Computed values

With PET-OMAD-S (machine-learned potential), we obtain for Na₃LiH₈N₄ (space group C2) (remark: doubtful: the cell and its end members may not have kept one structure) an energy of mixing from NaH2N and LiH2N in the Fddd structure of 10.41 meV/atom. Calculations on Ge substituting for Si in Li15Si4 (space group I-43d) (1 in 8) with WC (remark: doubtful) yield a density of states within about 0.4 eV of the Fermi level of 0.244 states/eV per atom. Calculations on GeCSi₁₀ (space group Cm) with MACE-MPA-0 (machine-learned potential) yield a shear modulus (Hill average) of 44.83 GPa, a Young's modulus (Hill average) of 111.7 GPa, a highest zone-centre vibration of the computed cell of 485.7 cm⁻¹, an energy of mixing from GeSi5 and CSi5 in the C2/m structure of 5.603 meV/atom, a Poisson's ratio (Hill average) of 0.246 and a Vickers hardness (empirical estimate) of 6.769 GPa. With PBE+D3(BJ), we obtain for an ultrathin sheet of tin(II) oxide (SnO) (space group Pmn2₁) (1 monolayer) a calculated smallest direct gap of 2.839 eV. Experimentally, bulk SnO (P4/nmm) has a smallest direct gap of 2.5 eV.